Q: What does rev-vdW-DF2 give for the band of the antisymmetric N-C stretch of CH3 bonded to N (mixed with the rock of CH3 bonded to N; the higher in wavenumber of 2 such; one mode per cell) at the reacting site after the step O-HfCl3* + Me2NNH2 → O-HfCl2(NHNMe2)* + HCl (earlier: HfCl4 binds at O-H and loses Cl as HCl) on low-cristobalite SiO$_2$(101) (single-silanol coverage: 4.9 nm⁻²) (A$_{cell}$ = 1.6 nm²) (remark: not checked against measurements; the product may have lower forms)?
A: The infrared intensity (per cell, field normal to the surface) is 1.0 km/mol.